Calculated properties

Calculations on Zr₆GeBi₂ (P-6, no. 174) with HSE06 yield a calculated band-gap energy of 0.00 eV.